{"formula": "hexagonal BN", "case": "B_N center, at the measured lattice, charge -1, spin 1/2, about C3v symmetry, nucleus: B with 2 N at 1.46 Å and 1 B at 1.57 Å, 1.57 Å from the atom with the most spin, mean of 3 alike", "xc": "HSE06 hybrid DFT", "remark": "in a test radical the isotropic part was over 25% off the all-electron value", "principal ¹¹B hyperfine value (smallest in size) [MHz]": -2.58, "principal ¹¹B hyperfine value (middle in size) [MHz]": -18.5, "principal ¹¹B hyperfine value (largest in size) [MHz]": -20.5, "core-polarization part of the isotropic ¹¹B hyperfine coupling [MHz]": -6.03}